Relaxed structures from a DFT study of the aqueous cleavage of the Si-N bond of SiF3-NHSi(CH3)3 (a cluster model of SiCN) by HF2⁻; 3 further explicit waters

They can include metastable forms and fragments. Learned potentials proposed many of the starting structures.

The reactants' complex (3 C, 5 F, 17 H, 1 N, 3 O and 2 Si atoms, charge -1, singlet), relaxed in B3LYP-D4 in a continuum of water:
31
pbc="F F F"
C 1.746 -1.031 1.228
Si 1.783 0.123 -0.234
C 2.731 -0.637 -1.65
C 2.476 1.795 0.218
N 0.098 0.387 -0.729
Si -0.528 1.642 -1.618
F 0.515 2.288 -2.641
F -1.794 1.208 -2.483
F -1.019 2.895 -0.757
F -3.724 1.07 0.489
F -3.998 -0.758 -0.854
O -1.555 -2.048 2.177
O -1.592 -1.995 -0.641
O -1.495 0.686 1.893
H 1.247 -1.978 0.969
H 1.21 -0.583 2.08
H 2.773 -1.265 1.552
H 3.78 -0.822 -1.366
H 2.282 -1.599 -1.948
H 2.725 0.029 -2.529
H 3.519 1.692 0.56
H 2.477 2.485 -0.641
H 1.895 2.258 1.032
H -0.482 -0.476 -0.742
H -3.869 0.15 -0.196
H -2.426 -2.304 2.515
H -1.563 -1.057 2.174
H -2.474 -1.583 -0.785
H -1.555 -2.123 0.333
H -2.346 0.863 1.421
H -0.837 0.686 1.173

The products' complex (3 C, 5 F, 17 H, 1 N, 3 O and 2 Si atoms, charge -1, singlet), relaxed in B3LYP-D4 in a continuum of water:
31
pbc="F F F"
C -2.318 1.337 -2.25
Si -0.631 1.358 -1.478
C -0.531 2.387 0.062
C 0.731 1.706 -2.69
N -0.325 -0.361 -0.9
Si 2.163 -1.121 1.88
F 3.058 0.202 2.49
F 1.234 -2.438 1.255
F 2.129 -1.844 3.429
F 0.687 -0.297 2.303
F 3.606 -1.975 1.538
O -1.838 -0.873 1.527
O -1.145 -3.593 1.726
O 2.13 -0.415 0.268
H -2.577 2.342 -2.621
H -3.085 1.034 -1.518
H -2.354 0.639 -3.103
H 0.461 2.3 0.531
H -0.705 3.448 -0.182
H -1.292 2.076 0.796
H 0.697 1.003 -3.538
H 0.63 2.729 -3.089
H 1.718 1.623 -2.208
H 0.646 -0.435 -0.466
H -0.994 -0.64 -0.153
H -1.808 -1.851 1.613
H -0.975 -0.599 1.907
H -0.235 -3.232 1.62
H -1.176 -3.933 2.632
H -0.388 -1.059 -1.65
H 2.488 0.483 0.268

An intermediate (3 C, 5 F, 17 H, 1 N, 3 O and 2 Si atoms, charge -1, singlet), relaxed in B3LYP-D4 in a continuum of water:
31
pbc="F F F"
C 1.319 1.155 -0.577
Si -0.433 1.044 -1.187
C -1.339 2.64 -0.847
C -0.577 0.582 -2.982
N -1.322 -0.2 -0.192
Si -0.955 -2.117 -0.242
F -2.336 -2.31 0.718
F -0.656 -3.775 -0.228
F 0.477 -1.836 -1.088
F -1.856 -2.213 -1.665
F -0.689 -0.003 2.623
O 2.607 -1.502 1.511
O 1.805 0.558 3.129
O -0.008 -1.943 1.331
H 1.349 1.31 0.512
H 1.891 0.249 -0.818
H 1.813 2.019 -1.054
H -2.396 2.574 -1.155
H -0.875 3.47 -1.405
H -1.309 2.894 0.225
H -0.168 1.396 -3.603
H -0.025 -0.341 -3.21
H -1.631 0.437 -3.266
H -2.319 -0.121 -0.422
H -1.269 0.1 0.797
H 2.439 -0.727 2.107
H 2.991 -1.121 0.707
H 0.828 0.397 3
H 1.969 0.401 4.071
H -0.31 -1.155 1.95
H 0.987 -1.86 1.261

An intermediate (3 C, 5 F, 17 H, 1 N, 3 O and 2 Si atoms, charge -1, singlet), relaxed in B3LYP-D4 in a continuum of water:
31
pbc="F F F"
C 0.332 2.35 -1.663
Si 0.578 1.559 -0.003
C -0.578 2.23 1.287
C 2.345 1.555 0.56
N 0.073 -0.207 -0.201
Si 0.95 -1.31 -1.366
F -0.187 -0.905 -2.559
F 2.129 -0.652 -2.289
F 2.081 -1.641 -0.164
F -2.652 -0.876 2.171
F -0.425 -1.414 2.293
O -0.158 -3.889 1.181
O -2.806 -0.164 -0.44
O 0.549 -2.923 -1.433
H 1.009 1.926 -2.42
H 0.537 3.431 -1.588
H -0.705 2.223 -2.012
H -0.469 1.687 2.239
H -1.627 2.155 0.962
H -0.351 3.293 1.472
H 2.464 0.965 1.483
H 3.018 1.144 -0.207
H 2.66 2.59 0.773
H 0.091 -0.639 0.747
H -1.596 -1.13 2.247
H -0.254 -3.017 1.622
H 0.101 -3.66 0.266
H -2.864 -0.442 0.502
H -3.159 -0.912 -0.944
H -0.147 -3.139 -2.071
H -0.94 -0.191 -0.448

An intermediate (3 C, 5 F, 17 H, 1 N, 3 O and 2 Si atoms, charge -1, singlet), relaxed in B3LYP-D4 in a continuum of water:
31
pbc="F F F"
C -1.217 0.78 -2.582
Si -0.655 1.322 -0.896
C -2.081 2.032 0.075
C 0.786 2.493 -0.892
N -0.179 -0.175 0.042
Si 1.287 -1.344 -0.462
F 1.626 -0.428 -1.839
F 2.334 -0.332 0.445
F 2.545 -2.426 -0.788
F 0.178 -2.274 -1.35
F 0.744 -1.429 3.27
O -1.757 -3.204 1.128
O 1.716 1.141 2.715
O 0.882 -2.282 1.034
H -1.995 0.003 -2.499
H -0.386 0.38 -3.178
H -1.655 1.638 -3.118
H -2.917 1.317 0.139
H -1.773 2.295 1.101
H -2.454 2.949 -0.412
H 1.632 2.102 -1.473
H 1.126 2.685 0.139
H 0.475 3.457 -1.328
H -1.012 -0.772 0.103
H -0.017 0.122 1.011
H -0.822 -2.908 1.051
H -2.018 -3.414 0.22
H 2.054 0.809 1.862
H 1.322 0.335 3.102
H 1.416 -3.089 1.086
H 0.816 -1.782 2.295

An intermediate (3 C, 5 F, 17 H, 1 N, 3 O and 2 Si atoms, charge -1, singlet), relaxed in B3LYP-D4 in a continuum of water:
31
pbc="F F F"
C 0.964 2.247 -0.268
Si -0.102 1.262 -1.447
C 0.866 0.88 -3.002
C -1.639 2.237 -1.88
N -0.524 -0.309 -0.766
Si -1.669 -0.693 0.457
F -1.84 -2.299 -0.05
F -3.289 -0.483 0.285
F -1.563 0.839 1.165
F 1.735 -3.637 1.287
F -0.339 -3.611 2.314
O 0.818 -0.037 3.037
O 1.991 -0.939 0.744
O -1.142 -1.329 2.002
H 1.221 3.22 -0.72
H 1.905 1.721 -0.043
H 0.44 2.438 0.681
H 0.26 0.3 -3.718
H 1.773 0.297 -2.772
H 1.181 1.811 -3.502
H -2.278 1.672 -2.579
H -1.37 3.192 -2.362
H -2.235 2.466 -0.983
H 1.959 -1.909 0.879
H -0.396 -1.07 -1.435
H -0.46 -0.765 2.519
H 1.183 -0.467 3.826
H 1.405 -0.317 2.284
H 1.201 -0.742 0.192
H 0.797 -3.647 1.757
H -0.854 -2.33 2.099

An intermediate (3 C, 5 F, 17 H, 1 N, 3 O and 2 Si atoms, charge -1, singlet), relaxed in B3LYP-D4 in a continuum of water:
31
pbc="F F F"
C 0.868 2.342 -0.188
Si -0.086 1.259 -1.374
C 0.989 0.849 -2.85
C -1.647 2.112 -1.947
N -0.444 -0.308 -0.62
Si -1.701 -0.658 0.557
F -1.855 -2.262 -0.04
F -3.295 -0.421 0.201
F -1.637 0.931 1.167
F 1.637 -3.407 0.973
F -0.225 -3.782 2.306
O 1.011 -0.093 2.981
O 1.798 -0.981 0.677
O -1.297 -1.227 2.086
H 1.154 3.283 -0.687
H 1.792 1.844 0.147
H 0.269 2.591 0.7
H 0.46 0.193 -3.561
H 1.914 0.338 -2.537
H 1.275 1.768 -3.388
H -2.217 1.463 -2.633
H -1.401 3.042 -2.487
H -2.3 2.372 -1.1
H 1.761 -2.019 0.777
H -0.395 -1.056 -1.316
H 0.109 -0.472 2.815
H 1.357 -0.573 3.749
H 1.643 -0.607 1.612
H 0.944 -0.706 0.145
H 0.616 -3.63 1.706
H -1.096 -2.183 2.13

An intermediate (3 C, 5 F, 17 H, 1 N, 3 O and 2 Si atoms, charge -1, singlet), relaxed in B3LYP-D4 in a continuum of water:
31
pbc="F F F"
C 0.88 1.574 0.267
Si -0.642 1.166 -0.737
C -1.791 2.641 -0.775
C -0.183 0.677 -2.478
N -1.592 -0.128 0.047
Si -0.935 -1.562 0.823
F -2.148 -1.536 2.014
F -1.473 -3.039 0.338
F 0.285 -1.679 -0.391
F -3.235 -0.962 -1.694
F -0.049 -1.167 4.422
O 2.89 -1.538 1.628
O 2.877 -1.358 -1.125
O 0.228 -1.508 2.027
H 0.608 1.839 1.301
H 1.584 0.73 0.303
H 1.404 2.436 -0.179
H -2.709 2.416 -1.343
H -1.297 3.501 -1.255
H -2.085 2.945 0.244
H 0.347 1.513 -2.967
H 0.476 -0.203 -2.495
H -1.08 0.451 -3.076
H -2.554 -0.639 -1.008
H -2.289 0.297 0.664
H 3.264 -0.743 2.038
H 3.039 -1.423 0.659
H 1.905 -1.404 -1.016
H 3.046 -0.465 -1.463
H 0.035 -1.312 3.434
H 1.196 -1.519 1.795

An intermediate (3 C, 5 F, 17 H, 1 N, 3 O and 2 Si atoms, charge -1, singlet), relaxed in B3LYP-D4 in a continuum of water:
31
pbc="F F F"
C 0.349 -2.617 1.436
Si 0.045 -0.772 1.49
C -1.788 -0.435 1.364
C 0.732 -0.064 3.078
N 0.896 -0.137 0.076
Si 1.336 1.48 -0.323
F 2.544 0.929 -1.429
F 0.654 2.304 -1.57
F 0.141 2.134 0.709
F -2.554 0.762 -2.405
F 2.487 2.314 0.488
O -2.363 2.757 -0.448
O 1.429 -0.114 -3.746
O -0.724 -0.772 -2.2
H -0.045 -3.058 0.506
H -0.147 -3.117 2.285
H 1.427 -2.846 1.492
H -2.198 -0.825 0.419
H -2.009 0.641 1.415
H -2.317 -0.933 2.194
H 1.814 -0.258 3.157
H 0.573 1.024 3.137
H 0.239 -0.528 3.95
H -1.503 2.568 -0.028
H 1.569 -0.813 -0.29
H -0.258 -0.583 -1.344
H -2.448 2.067 -1.134
H 1.948 0.245 -2.996
H 1.947 -0.864 -4.075
H -1.752 0.107 -2.327
H -0.023 -0.597 -2.881

An intermediate (3 C, 5 F, 17 H, 1 N, 3 O and 2 Si atoms, charge -1, singlet), relaxed in B3LYP-D4 in a continuum of water:
31
pbc="F F F"
C -1.538 -0.993 1.969
Si -1.011 0.493 0.991
C -2.199 0.913 -0.373
C -0.603 1.961 2.051
N 0.555 0.035 0.124
Si 2.029 -0.413 1.071
F 2.027 -0.31 2.699
F 1.479 -2.004 1.189
F 2.577 1.172 0.973
F 3.352 -0.931 0.275
F -0.127 -1.704 -1.778
O -0.044 0.176 -3.522
O 0.945 2.097 -1.855
O 1.457 -3.675 -1.153
H -2.522 -0.796 2.426
H -0.827 -1.223 2.777
H -1.632 -1.88 1.322
H -1.819 1.742 -0.99
H -3.164 1.223 0.062
H -2.38 0.046 -1.026
H -0.184 2.781 1.445
H 0.12 1.707 2.841
H -1.522 2.33 2.536
H 0.786 0.849 -0.488
H 1.694 -3.372 -0.261
H -0.955 0.364 -3.793
H 0.602 1.458 -2.531
H 1.876 2.234 -2.087
H -0.113 -0.586 -2.872
H 0.298 -0.737 -0.56
H 0.841 -2.956 -1.461
